Compound	Symmetry	System	Functional	Result	observed
SiO2 (010) surface	Cc, #9	13.1 Å film	GGA-PBEsol	ionization potential (IP) 6.53 eV	SiO2 (amorphous): ionisation energy 9.4 eV
CdMgSSe (11-20) surface	P3m1, #156	6.3 Å film	HSE06@PBE	electron affinity χ 3.47 eV	-